Calculations on a substrate-free HfO2 film 4 cation layers thick, cut parallel to the (100) plane of the antipolar Pbca crystal (indexed with a = 10.0 Å, b = 5.2 Å, c = 5.0 Å, no adsorbates) with r2SCAN+rVV10 (remark: not checked against measurements) yield a relative energy of the parent bulk polymorph, referenced to bulk monoclinic P21/c of 24.0 meV per cation.
Calculations on a substrate-free Hf0.5Zr0.5O2 film 6 cation layers thick, cut parallel to the (112) plane of the tetragonal P42/nmc crystal (indexed with a = 3.6 Å, b = 3.6 Å, c = 5.2 Å, alternating Hf/Zr layers, no adsorbates) with PBEsol on r2SCAN+rVV10 geometries (remark: not checked against measurements) yield a relative energy of the parent bulk polymorph, referenced to bulk monoclinic P21/c of 106.6 meV per cation.
With PBEsol on r2SCAN+rVV10 geometries, we obtain for a substrate-free ZrO2 film 8 cation layers thick, cut parallel to the (100) plane of the tetragonal P42/nmc crystal (hkl in the 3.6 × 3.6 × 5.2 Å cell setting, 1×2 surface supercell, pristine surfaces) (remark: not checked against measurements) a relative energy of the parent bulk polymorph, referenced to bulk monoclinic P21/c of 78.7 meV per cation.